Computed values

Within HSE06, the Ba₈Au₂P (100) surface (No. 12) (19.9 Å film) (remark: doubtful: it includes the strain energy of another functional's geometry) is found to have a surface formation energy of 0.17 J m-2. the SrRhGa₃ (100) surface (No. 107) (10.8 Å film) was studied in HSEsol (remark: doubtful: it includes the strain energy of another functional's geometry), where its surface formation energy equals 1.06 J m-2. the Tl₂HfSe₃ (010) surface (No. 11) (7.9 Å film) was studied in HSE06, where its surface formation energy equals 0.25 J m-2. Within vdW-DF2, the (100) surface of RuIn3 (P42/mnm) (17.5 Å film) (remark: doubtful: it includes the strain energy of another functional's geometry) is found to have a surface formation energy of 0.97 J m-2. Within r2SCAN+SOC, the (11-20) surface of Ti4InSiC2 (P-6m2) (7.7 Å film) (remark: doubtful: it includes the strain energy of another functional's geometry) is found to have a surface formation energy of 2.36 J m-2. the lutetium vanadate (001) surface (No. 13) (5.1 Å film) was studied in PBEsol, where its surface formation energy equals 0.55 J m-2. Within HSE12s, the Au₄Ag₄Sn (110) surface (No. 139) (6.3 Å film) (remark: doubtful: it includes the strain energy of another functional's geometry) is found to have a surface formation energy of 0.95 J m-2. the barium manganese tetrafluoride (010) surface (No. 36) (7.5 Å film) was studied in r2SCAN+rVV10 (remark: not the ground state; doubtful: it includes the strain energy of another functional's geometry), where its surface formation energy equals 0.43 J m-2. The (010) surface of MgRhSi2 (Cmcm) (8.9 Å film) was studied in HSE12s (remark: doubtful: it includes the strain energy of another functional's geometry), where its surface formation energy equals 1.26 J m-2. the ordered In₀.₈Al₀.₂P₀.₈Sb₀.₂ (11-20) surface (No. 8) (8.4 Å film) was studied in PBEsol, where its surface formation energy equals 0.54 J m-2. Within LDA, the GaAlGe (110) surface (No. 216) (8.8 Å film) (remark: doubtful: it includes the strain energy of another functional's geometry) is found to have a surface formation energy of 0.86 J m-2. The (110) surface of Hf3Au5 (P4/mmm) (9.9 Å film) was studied in r2SCAN, where its surface formation energy equals 1.31 J m-2. the SrFeO₆I (11-20) surface (No. 149) (5.2 Å film) was studied in PET-OMat-S (machine-learned potential) (remark: not the ground state), where its surface formation energy equals 1.05 J m-2. the orthorhombic silver aluminium oxide (100) surface (13.4 Å film) was studied in r2SCAN, where its surface formation energy equals 1.29 J m-2. Within r2SCAN, the Pt₄Cu₅Al (100) surface (No. 2) (8.4 Å film) is found to have a surface formation energy of 1.93 J m-2. the NbMo₄ (010) surface (No. 69) (9.0 Å film) was studied in LDA (remark: doubtful: it includes the strain energy of another functional's geometry), where its surface formation energy equals 3.18 J m-2. Within PBEsol, the CsAuTe₂Se (100) surface (No. 15) (9.7 Å film) is found to have a surface formation energy of 0.24 J m-2. Within r2SCAN+D4, the (010) surface of Ga3Al2N2P3 (Cm) (7.1 Å film) is found to have a surface formation energy of 1.05 J m-2. Within HSE06, the (11-20) surface of V2PdAgS4 (P-3m1) (4.7 Å film) (remark: doubtful: it includes the strain energy of another functional's geometry) is found to have a surface formation energy of 1.00 J m-2. The (001) surface of wolframite-type MgWO4 (P2/c) (9.9 Å film) was studied in WC (remark: doubtful: it includes the strain energy of another functional's geometry), where its surface formation energy equals 1.18 J m-2. The (110) surface of AuCu3 (Pmmm) (8.6 Å film) was studied in PBEsol, where its surface formation energy equals 1.39 J m-2. the Zr₂GaC (11-20) surface (No. 160) (6.6 Å film) was studied in r2SCAN, where its surface formation energy equals 1.87 J m-2. Within PBEsol, the CuGaSTe (010) surface (No. 9) (4.0 Å film) is found to have a surface formation energy of 0.35 J m-2. The (11-20) surface of LaHfAu2Ga2 (P-6m2) (6.7 Å film) was studied in MACE-MPA-0 (machine-learned potential), where its surface formation energy equals 1.14 J m-2.